Simulation summary

HSE12s gives C6 Mn2 N6 Ru1 (space group P-31m) a calculated lowest direct band-gap energy E_dir of 4.975 eV and a largest atomic spin magnetic moment of 4.579 μ_B.

DFT-r2SCAN gives Fe3 Ge1 O4 (space group I-42m) (under 3 GPa pressure) (remark: not the ground state) a lattice parameter a of 4.580 Å, a cell length c of 9.547 Å, a density of 5.045 g cm⁻³, a mean nearest-neighbour (NN) spacing of 1.981 Å, a shortest center-to-vertex distance in the O coordination polyhedron of 1.941 Å and a longest O bond length in the first coordination shell of 2.238 Å.

DFT-r2SCAN gives CuAu5In2 (space group Pmm2) (-1% biaxial strain in the (010) plane) an average volume per atom of 17.8 Å3/atom.

SevenNet-0 (machine-learned potential) predicts that H6 Sr2 Zn1 (space group P-3m1) has an average volume per atom of 11.7 Å3/atom.

BEEF-vdW gives CaCd2O3 (space group Cmmm) a D(E) averaged from about 0.2 eV below to about 0.2 eV above EF of 0.107 states/eV per atom.

DFT-r2SCAN predicts that Ge4 La3 Rh4 (space group Immm) (-3% (001) biaxial strain) has an average volume per atom of 19.9 Å3/atom.

PET-OMat-S (machine-learned potential) predicts that La6P2SbAs3 (space group Cm) has an average volume per atom of 29.9 Å3/atom.

DD-r2SCANH predicts that 4H-SnS2 (space group P6_3mc) (ε_[11-20] = -2%, uniaxial) has a threshold energy for strong absorption (10 per micrometer) of 3.584 eV, a R at 589 nm of 20.91 %, a refractive index n (λ = 589 nm) of 2.686, an extinction coefficient at 589 nm of 0.000, a refractive index n (λ = 193 nm) of 3.240 and an extinction coefficient at 193 nm of 1.626. In experiments on unstrained SnS2 (P-3m1), the refractive index is 2.85 (in the basal plane).